Calculated properties

MgZnS2 (space group P-4m2)
functional: G₀W₀@r²SCAN, before the exciton
computed Eg (G0W0, no excitonic correction): 4.43 eV